Simulation summary

Nb3Ru4Cu (space group No. 139) ((001) biaxial strain, ε = -1.2%) was studied in r2SCAN, where its length of lattice vector a equals 4.369 Å, its unit-cell edge length c equals 12.45 Å, its calculated density equals 10.44 g/cm³, its average nearest-neighbor distance equals 2.630 Å, its shortest center-to-vertex distance in the Cu coordination polyhedron equals 2.694 Å and its distance from copper to the furthest atom in its first coordination sphere equals 3.089 Å. Within r2SCAN, La5P4As (space group Immm) is found to have a length of lattice vector a of 4.311 Å, a lattice parameter b of 6.099 Å, a unit-cell edge length c of 21.56 Å, a calculated density of 5.235 g/cm³, an average nearest-neighbor distance of 3.036 Å and a mean interatomic distance between lanthanum and its 6 nearest neighbouring atoms of 3.049 Å.